cubic BN (F-43m) doped with Ge on 3.12% of the N sites (2.7×10²¹ cm⁻³), ordered doping, neutral 3m-symmetry centers, lattice parameters constrained to undoped r2SCAN values, excluding spin-orbit coupling; LAK on r2SCAN geometries (remark: not checked against measurements; another form is close in energy, and other methods may prefer it); theoretical mean energy of the second-lowest majority-spin impurity band in the gap above the valence band edge: 1.99 eV; theoretical bottom of the second-lowest in-gap impurity band in the majority-spin channel, referenced to the valence band maximum: 1.81 eV; theoretical maximum energy of the second-lowest majority-spin in-gap impurity band above the VBM: 2.23 eV; filling of the second-lowest majority-spin dopant-induced band in the gap: 100 %; share on Ge of the second-lowest majority-spin impurity band in the gap: 34 %; contribution of the neighbors of Ge to the second-lowest majority-spin impurity band in the gap: 27 %